Within r2SCAN+rVV10, trigonal Ge5Te6 [#164] is found to have a calculated density of 6.26 g/cc, a formation energy ΔEcp relative to the most competing phases of 28 meV/atom, a cohesive energy per atom of 3.25 eV per atom and a Fermi-level density of states of 0.56 per eV per atom.
Within r2SCAN, hexagonal ZrRuSi [#189] is found to have a calculated density of 7.69 g/cc, a formation energy ΔEcp relative to the most competing phases of 10 meV/atom, a cohesive energy per atom of 6.54 eV per atom and a Fermi-level density of states of 0.43 per eV per atom.
Within r2SCAN+U, orthorhombic MgMnO4 [#63] is found to have a calculated density of 3.33 g/cc, a formation energy ΔEcp relative to the most competing phases of 256 meV/atom and a Fermi-level density of states of 0.16 per eV per atom.
Heusler Co2MnSb [Fm-3m] was studied in r2SCAN, where its calculated density equals 9.18 g/cc, its formation energy ΔEcp relative to the most competing phases equals -9 meV/atom, its cohesive energy per atom equals 3.97 eV per atom and its Fermi-level density of states equals 0.20 per eV per atom.
CaLaCoNbO6 [Pc] was studied in r2SCAN+U, where its calculated density equals 5.71 g/cc and its formation energy ΔEcp relative to the most competing phases equals -6 meV/atom.
tetragonal TaAu3 [#139] was studied in r2SCAN, where its calculated density equals 18.58 g/cc, its formation energy ΔEcp relative to the most competing phases equals 102 meV/atom, its cohesive energy per atom equals 4.53 eV per atom and its Fermi-level density of states equals 0.35 per eV per atom.
Within r2SCAN, trigonal YTi2N3 [#164] is found to have a calculated density of 5.71 g/cc, a formation energy ΔEcp relative to the most competing phases of 106 meV/atom and a Fermi-level density of states of 0.34 per eV per atom.
Within r2SCAN, TbPd2Si2 [I4/mmm] is found to have a calculated density of 8.37 g/cc, a formation energy ΔEcp relative to the most competing phases of -69 meV/atom and a Fermi-level density of states of 0.42 per eV per atom.
orthorhombic SrAg2SnS4 [#23] was studied in r2SCAN, where its calculated density equals 4.75 g/cc, its formation energy ΔEcp relative to the most competing phases equals -7 meV/atom and its cohesive energy per atom equals 3.70 eV per atom.
Within r2SCAN, monoclinic Mg2ZnTe3 [#9] is found to have a calculated density of 4.30 g/cc, a formation energy ΔEcp relative to the most competing phases of 13 meV/atom and a cohesive energy per atom of 2.83 eV per atom.
Within r2SCAN+rVV10, monoclinic Y5S6 [#12] is found to have a calculated density of 4.26 g/cc, a formation energy ΔEcp relative to the most competing phases of -9 meV/atom, a cohesive energy per atom of 6.05 eV per atom and a Fermi-level density of states of 0.36 per eV per atom.
orthorhombic Bi2TiO5 [#36] was studied in r2SCAN, where its calculated density equals 7.31 g/cc, its formation energy ΔEcp relative to the most competing phases equals 14 meV/atom and its cohesive energy per atom equals 5.00 eV per atom.